Task: estimate the WC result for NbCoNiAl [F-43m] (+2% uniaxial strain along [111], other dimensions held).
Answer: net magnetic moment 0.19 μB/atom

Q: What does PBEsol give for CuAcSO6 [#149]?
A: The net magnetic moment is 0.22 μB/atom.

Task: estimate the OFR2 result for ZnNi3 [#221].
Answer: net magnetic moment 0.33 μB/atom

Task: estimate the WC result for CrYF6 [#148] (-4.5% biaxial strain in the (0001) plane).
Answer: net magnetic moment 0.38 μB/atom

Q: What does mBEEF give for ZnCoMn2 [#99]?
A: The net magnetic moment is 2.26 μB/atom.

Task: estimate the PBEsol result for CoNi3 [R-3m] (+0.8% biaxial strain in the (0001) plane).
Answer: net magnetic moment 0.90 μB/atom
As measured, unstrained Co0.25Ni0.75 (alloy, Fm-3m) has a saturation moment per atom of 0.89 μB.

Task: estimate the r2SCAN result for AlMn2Fe2 [#166].
Answer: net magnetic moment 2.36 μB/atom

Q: What does r2SCAN give for V2Hf3CN4 [#156]?
A: The net magnetic moment is 0.27 μB/atom.